1. monoclinic PtSeTe [C2/m]: HSE06+D3(BJ) calculated bandgap 0.00 eV
2. chalcopyrite CuAlSe₂ [I4̄2d], -2% biaxial strain in the (100) plane: r2SCAN calculated bandgap 1.58 eV; vs measured: unstrained CuAlSe2 (I-42d): band gap = 2.6 eV
3. L11 PtCu, +4.5% biaxial strain in the (11-20) plane, other dimensions held: HSE06 calculated bandgap 0.00 eV
4. monoclinic RbO₃Cl [P2₁/m]: HSE06 calculated bandgap 7.51 eV